{"compound": "OH-terminated α-cristobalite SiO2(101) bearing 4.9 single Si–OH groups per square nanometer", "system": "C atom (in C8H17FeN2; bonded to 3 H and C; C-C 1.50 Å) of the adsorbed product of the step O-H* + Fe(iPr-amd)2 → O-Fe(iPr-amd)* + HiPr-amd (iPr-amd = N,N'-diisopropylacetamidinato), coverage 0.61 per nm²", "method": "r²SCAN on r²SCAN+rVV10 geometries", "remark": "the product may have lower forms; less sure, as electrons probably drifted into a level that the hole pulls down", "C Bader charge (core-hole state, incl. hole charge) [e]": -1.13, "increase in the adsorbate's Bader electron population with the core hole (an overestimate of the charge transfer)": 0.10}
{"compound": "Al2O3(1-102) (α phase, clean surface)", "system": "C atom (bonded to H and 2 C; one of 5 alike) of intact adsorbed aniline, coverage 0.82 per nm²", "method": "r²SCAN on r²SCAN+rVV10 geometries", "Bader charge on C in the ground state [e]": -0.09, "C Bader charge (core-hole state, incl. hole charge) [e]": -1.33, "increase in the adsorbate's Bader electron population with the core hole (an overestimate of the charge transfer)": 0.12, "range of initial-state C 1s core-level shifts among like atoms (max − min) [eV]": 0.19}
{"compound": "bare β-Si3N4(0001)", "system": "C atom (in C4H10AlO; bonded to 3 H and C; one of 2 alike) of the adsorbed product of the step AlMe2(OiPr) → AlMe(OiPr)* + Me*, coverage 0.67 per nm²", "method": "r²SCAN on r²SCAN+rVV10 geometries", "remark": "the surface is metastable, as it has a lower form; the product may have lower forms", "Bader charge on C in the ground state [e]": 0.09, "C Bader charge (core-hole state, incl. hole charge) [e]": -1.10, "increase in the adsorbate's Bader electron population with the core hole (an overestimate of the charge transfer)": 0.12, "range of initial-state C 1s core-level shifts among like atoms (max − min) [eV]": 0.11}
{"compound": "OH-terminated amorphous HfO2 (6.7 OH nm⁻²)", "system": "C atom (bonded to 3 H and N; one of 2 alike) of intact adsorbed SiH3(NMe2), coverage 0.84 per nm²", "method": "r²SCAN on r²SCAN+rVV10 geometries", "remark": "one small patch, and a learned potential made the glass", "Bader charge on C in the ground state [e]": 0.35, "C Bader charge (core-hole state, incl. hole charge) [e]": -0.78, "increase in the adsorbate's Bader electron population with the core hole (an overestimate of the charge transfer)": 0.12, "range of initial-state C 1s core-level shifts among like atoms (max − min) [eV]": 0.13}